SnF4 [P2/c] / PBE+D3(BJ) / mean first-shell distance at the F site: 2.042 Å